Crystal & Symmetry & Method & Result \\
\hline
barium silver scandium oxide Ba2AgScO4 & P4/mmm & DFT-r2SCAN & volumetric mass density 5.71 g cm⁻³; ΔE vs. competing phases -12 meV per atom; cohesion energy 5.49 eV per atom \\
Nb2CuAl3 intermetallic & R-3m & DFT-r2SCAN & volumetric mass density 6.06 g cm⁻³; ΔE vs. competing phases -78 meV per atom; cohesion energy 5.07 eV per atom; density of states at the Fermi level 0.10 per eV per atom \\
Fe15O16 & P1 & r²SCAN+U & volumetric mass density 5.50 g cm⁻³; ΔE vs. competing phases 59 meV per atom \\
Y3Ni2Ge3 & Cmcm & DFT-r2SCAN & volumetric mass density 6.59 g cm⁻³; ΔE vs. competing phases -8 meV per atom; cohesion energy 5.04 eV per atom; density of states at the Fermi level 0.30 per eV per atom \\